HSE06 ΔSCF on r2SCAN+rVV10 geometries gives an F atom (bonded to Hf of the surface; one of 2 alike) of reacted NF3 (split into NO (with O from the slab, with no bond to the surface) and 3 × F (on Hf)) on amorphous HfO2 with a surface fluorine density of 6.7 nm⁻² (surface concentration Γ = 0.84 nm⁻²) (remark: its lab check passed, but had no case like this; one small patch, and a learned potential made the glass; the surface is metastable, as it has a lower form; other products may be lower) a F 1s core ionization energy (relative to the vacuum level of the surface with no adsorbate, calibrated using one experimental peak) of 689.93 eV.